Simulation summary

1. NaSn(HPO4)F (Pnma, orthorhombic): r²SCAN+rVV10 exfoliation energy per unit area 35.7 meV/Å², exfoliation energy per atom 49 meV per atom, monolayer E_vac − E_VBM 5.46 eV